DFT results

Q: What does PBE+D3(BJ) give for Li4HCl3 (Pm-3m) (remark: doubtful: it includes the strain energy of another functional's geometry)?
A: The enthalpy of formation is -1.6 eV atom⁻¹.

Q: What does PBEsol give for MoZrTiN3 (I4mm)?
A: The enthalpy of formation is -1.4 eV atom⁻¹.